{"compound": "BaAg₂Se₂", "space_group": "P3̄m1", "method": "r2SCAN+SOC", "remark": "The undoped crystal's own electrons and holes change the coefficient by 10 μV/K or more up to 10¹⁸ per cm³ at 900 K, and the second set's often at heavier doping and lower temperature too. Those values hang on the gap, and on giving electrons and holes the same relaxation time. r2SCAN usually makes a gap too narrow. HSE06 gives these bands a gap of 1.50 eV", "n_i at 600 K [cm^-3]": 6.5e+14, "n_i at 900 K [cm^-3]": 4.4e+16}
{"compound": "Cu₂CdSiS₄", "space_group": "I4̄2m", "system": "CB electrons", "method": "r2SCAN+SOC", "300 K Seebeck coefficient when doped to 1e+18 carriers per cubic centimeter [μV/K]": -301, "300 K Seebeck coefficient when doped to 1e+19 carriers per cubic centimeter [μV/K]": -127, "300 K Seebeck coefficient when doped to 1e+20 carriers per cubic centimeter [μV/K]": -35}